First-principles data

PBE0-D3(BJ)//ωB97X-D3(BJ) run on ionizing electron–Bi(SiH3)2 collision producing Bi(SiH3) + SiH3⁺ + 2e in the gas phase (remark: not checked against measurements) finished: thermochemical reaction threshold ΔE(0 K) = 10.23 eV
LAK on r²SCAN geometries run on amorphous InGaZnO4, Ga atom (bonded to 4 O; 3.57 Å from the defect) at an O vacancy holding two H (charge 0; as two H on metals; the missing O was bonded to 2 In, 1 Ga and 1 Zn; nearest metals Ga at 2.1 Å, In at 2.2 Å, Zn at 2.3 Å, In at 2.5 Å and Zn at 3.2 Å) (remark: such values missed their lab check; a learned potential made the glass) finished: nuclear quadrupole coupling constant C_Q of ⁷¹Ga = -22.0 MHz